DFT results

Formula & Space group & System & Method & Remark & Substitution energy [eV] \\
\hline
TaNbW2 & F-43m & Zr substituting for Nb, 1 in 8 & MS0 & doubtful: it includes the strain energy of another functional's geometry & 0.8 \\